Within r²SCAN+rVV10, the reaction Si-O + HF → Si-F + H-O of one molecule with one Si-O bond in amorphous Si2N2O (at one 1.63 Å bond picked for a low transition state, with the attacked Si bonded to 3 O and 1 N, and the leaving O to 2 Si at an angle of 120° to the bond, at the transition state) (remark: a learned potential made the glass; the attacked bond doesn't fully break) is found to have a partial charge of the attacked silicon from Bader analysis of 3.20 e, a Bader charge of the leaving oxygen of -1.59 e, a Bader charge q of the F from the incoming molecule of -0.79 e and a QTAIM charge of the transferred H atom of 0.71 e.
The reaction Si-O + NH3 → Si-NH2 + H-O of one molecule with one Si-O bond in organosilica glass (SiCOH) with Si:CH3 = 3:1 (model composition Si₃₀C₁₀O₅₅H₃₀) (pre-reaction complex at one 1.62 Å bond chosen for a low-energy transition state, attacked Si bonded to 4 O, leaving O bonded to 2 Si, Si–O–Si angle 122°) was studied in r²SCAN+rVV10 (remark: the glass is a bond-switching model; the starting state may be no true minimum), where its partial charge of the attacked silicon from Bader analysis equals 3.26 e, its Bader charge of the leaving oxygen equals -1.63 e, its Bader charge q of the N from the incoming molecule equals -1.19 e and its QTAIM charge of the transferred H atom equals 0.41 e.
The reaction Si-H + NH3 → Si-NH2 + H2 of one molecule with one Si-H bond in hydrogenated amorphous silicon carbonitride (SiCN:H) with 39% H (modelled as Si36N22C28H54) (at one 1.47 Å bond picked as typical, with the attacked Si bonded to 1 H and 3 N, and the leaving H to 1 Si, in the product) was studied in r²SCAN+rVV10 (remark: the glass is a bond-switching model), where its partial charge of the attacked silicon from Bader analysis equals 3.09 e and its Bader charge q of the N from the incoming molecule equals -1.62 e.
Within r²SCAN+rVV10, the reaction Si-O + H2O → Si-OH + H-O of one molecule with one Si-O bond in organosilicate glass (SiCOH) with two methyl groups to three Si (modelled as Si27C18O45H54) (at one 1.63 Å bond picked as typical, with the attacked Si bonded to 3 O and 1 C, and the leaving O to 2 Si at an angle of 145° to the bond, with the molecule beside it, before it reacts) (remark: the glass is a bond-switching model) is found to have a partial charge of the attacked silicon from Bader analysis of 3.15 e, a Bader charge of the leaving oxygen of -1.64 e, a Bader charge q of the O from the incoming molecule of -1.24 e and a QTAIM charge of the transferred H atom of 0.62 e.
Within r²SCAN+rVV10, the reaction Si-C + H2O → Si-OH + H-C of one molecule with one Si-C bond in amorphous SiOC (9 at.% C, no H, modeled as Si₄₂C₁₀O₆₄) (at one 1.89 Å bond picked as typical, with the attacked Si bonded to 2 O and 2 C, and the leaving C to 4 Si at angles of 84°, 103° and 112° to the bond, in the product) (remark: the glass is a bond-switching model) is found to have a partial charge of the attacked silicon from Bader analysis of 3.10 e, a Bader charge of the leaving carbon of -2.02 e, a Bader charge q of the O from the incoming molecule of -1.51 e and a QTAIM charge of the transferred H atom of 0.07 e.
Within r²SCAN+rVV10, the reaction Si-H + H2O → Si-OH + H2 of one molecule with one Si-H bond in amorphous Si:H at 10 at.% H concentration (cell composition H₁₂Si₁₀₈) (at one 1.5 Å bond picked for a low transition state, with the attacked Si bonded to H at 1.50, Si at 2.30, Si at 2.32 and Si at 2.32 Å, and the leaving H to 1 Si, before the molecule comes) (remark: a learned potential made the glass) is found to have a partial charge of the attacked silicon from Bader analysis of 0.93 e and a Bader charge of the leaving hydrogen of -0.64 e.
Within r²SCAN+rVV10, the reaction Si-O + H2O → Si-OH + H-O of one molecule with one Si-O bond in bond-switching model of amorphous SiO₂ at normal density (at one typical 1.62 Å bond of the attacked SiO4 unit, leaving O shared by 2 Si with a bond angle of 157°, molecule adjacent prior to reaction) (remark: the glass is a bond-switching model) is found to have a partial charge of the attacked silicon from Bader analysis of 3.27 e, a Bader charge of the leaving oxygen of -1.65 e, a Bader charge q of the O from the incoming molecule of -1.25 e and a QTAIM charge of the transferred H atom of 0.62 e.
The reaction Si-H + H2O → Si-OH + H2 of one molecule with one Si-H bond in hydrogenated amorphous silicon carbide (SiC:H) with 42% H (modelled as Si40C44H60) (at one 1.48 Å bond picked as typical, with the attacked Si bonded to H at 1.48, C at 1.92, C at 1.93 and C at 2.03 Å, and the leaving H to 1 Si, at the transition state) was studied in r²SCAN+rVV10 (remark: the glass is a bond-switching model), where its partial charge of the attacked silicon from Bader analysis equals 2.66 e, its Bader charge of the leaving hydrogen equals -0.52 e, its Bader charge q of the O from the incoming molecule equals -1.31 e and its QTAIM charge of the transferred H atom equals 0.43 e.
Within r²SCAN+rVV10, the reaction Si-CH3 + HF → Si-F + CH4 of one molecule with one Si-CH3 bond in low-k organosilicate glass (SiCOH) with a 1:1 CH3:Si ratio (Si₂₂C₂₂O₃₃H₆₆ supercell) (pre-reaction complex at one representative 1.84 Å Si–C bond, attacked Si coordinated by 3 O and 1 C, leaving C by 3 H and 1 Si at 109°, 111° and 113° to that bond) (remark: the glass is a bond-switching model) is found to have a partial charge of the attacked silicon from Bader analysis of 3.15 e, a Bader charge of the leaving carbon of -0.78 e, a Bader charge q of the F from the incoming molecule of -0.80 e and a QTAIM charge of the transferred H atom of 0.75 e.
The reaction Si-Si + HF → Si-F + H-Si of one molecule with one Si-Si bond in amorphous Si₅₂N₅₆H₁₆ (a model of Si-rich SiN:H at 13 at.% H concentration) (at one 2.44 Å bond picked for a low product, with the attacked Si bonded to 3 N and 1 Si, and the leaving Si to 3 N and 1 Si at angles of 90°, 114° and 119° to the bond, at the transition state) was studied in r²SCAN+rVV10 (remark: the glass is a bond-switching model; the highest of 2 saddles; a higher saddle may lie on the way), where its partial charge of the attacked silicon from Bader analysis equals 2.67 e, its Bader charge of the leaving silicon equals 2.61 e, its Bader charge q of the F from the incoming molecule equals -0.76 e and its QTAIM charge of the transferred H atom equals -0.08 e.
The reaction Si-N + HF → Si-F + H-N of one molecule with one Si-N bond in a-SiN:H with 20 at.% H (Si₄₄N₆₂H₂₆ model) (before exposure to the molecule, at a single typical 1.8 Å bond, target Si 4-fold coordinated by N, leaving N 3-fold by Si at 113° and 140° to the bond) was studied in r²SCAN+rVV10 (remark: the glass is a bond-switching model), where its partial charge of the attacked silicon from Bader analysis equals 3.08 e and its Bader charge of the leaving nitrogen equals -2.30 e.
The reaction Si-O + HF → Si-F + H-O of one molecule with one Si-O bond in SiOCN glass (H atomic fraction 11%, model stoichiometry Si₄₀O₄₀N₁₈C₁₀H₁₄) (at one 1.66 Å bond picked as typical, with the attacked Si bonded to 2 O, 1 N and 1 C, and the leaving O to 2 Si at an angle of 120° to the bond, at the transition state) was studied in r²SCAN+rVV10 (remark: the glass is a bond-switching model; the attacked bond doesn't fully break), where its partial charge of the attacked silicon from Bader analysis equals 3.08 e, its Bader charge of the leaving oxygen equals -1.57 e, its Bader charge q of the F from the incoming molecule equals -0.80 e and its QTAIM charge of the transferred H atom equals 0.68 e.
Within r²SCAN+rVV10, the reaction Si-C + NH3 → Si-NH2 + H-C of one molecule with one Si-C bond in amorphous organosilicate dielectric (SiCOH) with a CH₂ bridge fraction of 0.25 (model composition Si₃₂C₁₆O₄₈H₃₂) (at one 1.86 Å bond picked for a low transition state, with the attacked Si bonded to 2 O and 2 C, and the leaving C to 2 H and 2 Si at angles of 105°, 106° and 126° to the bond, before the molecule comes) (remark: the glass is a bond-switching model) is found to have a partial charge of the attacked silicon from Bader analysis of 3.04 e and a Bader charge of the leaving carbon of -1.46 e.
The reaction Si-O + H2 → Si-H + H-O of one molecule with one Si-O bond in BPSG (Si₂₈B₆P₄O₇₅ model, Si:B:P = 14:3:2) (in the final state of the reaction at Si in 4-fold O coordination, cleaving a typical 1.62 Å bond to O that linked 2 Si at an angle of 136°) was studied in r²SCAN+rVV10 (remark: the glass is a bond-switching model), where its partial charge of the attacked silicon from Bader analysis equals 3.11 e, its Bader charge of the leaving oxygen equals -1.46 e, its net Bader charge on the reacting molecule's attacking H equals -0.65 e and its QTAIM charge of the transferred H atom equals 0.66 e.
Within r²SCAN+rVV10, the reaction Si-N + H2O → Si-OH + H-N of one molecule with one Si-N bond in a-SiCN:H with 21 at.% H (modeled as Si₄₆N₃₂C₂₆H₂₈) (at one 1.79 Å bond picked for a low transition state and for a low product, with the attacked Si bonded to 1 H and 3 N, and the leaving N to 3 Si at angles of 89° and 120° to the bond, with the molecule beside it, before it reacts) (remark: the glass is a bond-switching model) is found to have a partial charge of the attacked silicon from Bader analysis of 2.97 e, a Bader charge of the leaving nitrogen of -2.31 e, a Bader charge q of the O from the incoming molecule of -1.27 e and a QTAIM charge of the transferred H atom of 0.61 e.
Within r²SCAN+rVV10, the reaction Si-O + HF → Si-F + H-O of one molecule with one Si-O bond in Hf₂Si₂O₅N₂ (amorphous) (at one 1.62 Å bond picked for a low transition state, with the attacked Si bonded to 3 O and 1 N, and the leaving O to 2 Si at an angle of 132° to the bond, before the molecule comes) (remark: a learned potential made the glass) is found to have a partial charge of the attacked silicon from Bader analysis of 3.21 e and a Bader charge of the leaving oxygen of -1.64 e.
The reaction Si-C + HBr → Si-Br + H-C of one molecule with one Si-C bond in SiBCN glass (H atomic fraction 8%, model stoichiometry Si₂₈B₂₄N₅₄C₈H₁₀) (unreacted host alone, ahead of attack on Si (linked to 3 N, 1 C) with C leaving (linked to 1 B, 3 Si, at 80°/108°/134° to the bond), for one representative linkage of 1.96 Å) was studied in r²SCAN+rVV10 (remark: the glass is a bond-switching model), where its partial charge of the attacked silicon from Bader analysis equals 2.97 e and its Bader charge of the leaving carbon equals -2.66 e.
The reaction Si-O + H2O → Si-OH + H-O of one molecule with one Si-O bond in a-SiOₓ (x = 1.75, Si₄₀O₇₀ model) (at a representative 1.62 Å Si–O bond, attacked Si coordinated by 4 O, leaving O by 2 Si, Si–O–Si angle 125°, before adsorption of the molecule) was studied in r²SCAN+rVV10 (remark: the glass is a bond-switching model), where its partial charge of the attacked silicon from Bader analysis equals 3.26 e and its Bader charge of the leaving oxygen equals -1.63 e.
Within r²SCAN+rVV10, the reaction Si-N + NH3 → Si-NH2 + H-N of one molecule with one Si-N bond in Si₄O₅N₂ (amorphous) (at one 1.81 Å bond picked for a low transition state, with the attacked Si bonded to 2 O and 2 N, and the leaving N to 3 Si at angles of 86° and 150° to the bond, at the transition state) (remark: a learned potential made the glass) is found to have a partial charge of the attacked silicon from Bader analysis of 3.19 e, a Bader charge of the leaving nitrogen of -2.23 e, a Bader charge q of the N from the incoming molecule of -1.49 e and a QTAIM charge of the transferred H atom of 0.55 e.